monoclinic Ag<sub>2</sub>BiSbO<sub>4</sub> (C2) by PBEsol (remark: doubtful: two programs disagree under PBEsol) -> hole mass (harmonic mean over directions) 1.183 m_e
triclinic PtS<sub>2</sub>Cl<sub>6</sub> (P-1), 1 GPa by TASK (remark: doubtful) -> hole mass (harmonic mean over directions) 2.413 m_e
monoclinic Ga<sub>4</sub>Al<sub>2</sub>P<sub>3</sub>As<sub>3</sub> (Pm), uniaxially strained by +3.6% along [100] by LDA -> hole mass (harmonic mean over directions) 0.148 m_e
tetragonal SrTa<sub>2</sub>O<sub>6</sub> (P4/mmm) by LDA (remark: doubtful) -> hole mass (harmonic mean over directions) 1.377 m_e
orthorhombic ordered Mg<sub>0.5</sub>Zn<sub>0.5</sub>Se (Pmc2<sub>1</sub>) by r2SCAN -> hole mass (harmonic mean over directions) 0.456 m_e
rhombohedral BaLaNO (R3m) by PBEsol -> hole mass (harmonic mean over directions) 1.068 m_e
triclinic C<sub>22</sub>H<sub>32</sub>Se<sub>4</sub> (P-1) by PBEsol+D3(BJ) -> hole mass (harmonic mean over directions) 1.493 m_e
Ca4TiSiO8 (Cmmm) by vdW-DF2 (remark: doubtful) -> hole mass (harmonic mean over directions) 1.370 m_e